{"compound": "As3 Ni5 Sr1", "space_group": "Cmcm", "system": "(001) facet, ISPIN = 1", "method": "r²SCAN", "work function [eV]": 2.78}
{"compound": "Ba2 Pd9 Sb3", "space_group": "C2/c", "system": "(11-1) facet", "method": "r²SCAN", "work function [eV]": 3.15}
{"compound": "alpha-ThSi2-type lanthanum digermanide", "system": "(103) facet", "method": "r²SCAN", "work function [eV]": 4.02}
{"compound": "Si2 Ti2 W1", "space_group": "P4/mbm", "system": "(111) facet", "method": "PBEsol", "work function [eV]": 4.44}
{"compound": "As1 Cu8", "space_group": "I4/mmm", "system": "(310) facet", "method": "r²SCAN", "work function [eV]": 4.58}
{"compound": "Au1 Hg1 K2", "space_group": "P21/m", "system": "(10-2) facet", "method": "r²SCAN", "work function [eV]": 2.24}
{"compound": "Ga1 Pd3 Sc2", "space_group": "P-3m1", "system": "(10-14) facet", "method": "r²SCAN", "work function [eV]": 3.83}
{"compound": "Mg1 Zr8", "space_group": "Cmcm", "system": "(150) facet", "method": "r²SCAN", "work function [eV]": 3.36}
{"compound": "B4 Os1 Th1", "space_group": "Cmmm", "system": "(131) facet", "method": "r2SCAN+rVV10", "work function [eV]": 3.89}
{"compound": "In2 Tm13", "space_group": "C2/m", "system": "(10-1) facet", "method": "r²SCAN", "work function [eV]": 3.24}
{"compound": "C15 Laves phase TaV2", "system": "(211) facet", "method": "r²SCAN", "work function [eV]": 4.03}
{"compound": "C1 Pt1 Ti3", "space_group": "Imma", "system": "(121) facet", "method": "r²SCAN", "work function [eV]": 2.82}
{"compound": "Ni2 Sn1 Ti1", "space_group": "Fm-3m", "system": "(210) facet, ISPIN = 1", "method": "PBEsol", "work function [eV]": 4.33}
{"compound": "Fe1 Ni1 Sb4", "space_group": "P2/m", "system": "(10-1) facet", "method": "r²SCAN", "work function [eV]": 4.70}
{"compound": "Al2 Ca3 Ge3", "space_group": "Pnma", "system": "(201) facet", "method": "r²SCAN", "work function [eV]": 2.89}
{"compound": "Mg2 Ni9 Pr1", "space_group": "R-3m", "system": "(11-26) facet", "method": "r²SCAN", "work function [eV]": 3.90}